First-principles data

Task: estimate the DFT-r2SCAN result for Al2InP3 [P6322] (-1.2% biaxial strain in the (10-10) plane).
Answer: min. optical phonon freq. at Γ (imag. as negative) -42.92 1/cm

Task: estimate the DFT-PBEsol result for NiNb [P21/m].
Answer: mean distance between the niobium site and the 7 closest atoms 2.631 angstrom

Q: What does DFT-r2SCAN give for Mo4W5 [P-3m1] (+4.5% shear strain between [1-100] and [0001])?
A: The min. optical phonon freq. at Γ (imag. as negative) is 117.0 1/cm.

Task: estimate the DFT-HSE06 result for SnO2 [Ima2].
Answer: calculated band-gap energy 4.13 eV
In experiments on SnO2 (rutile, P42/mnm), the band gap is 3.6 eV (single crystal).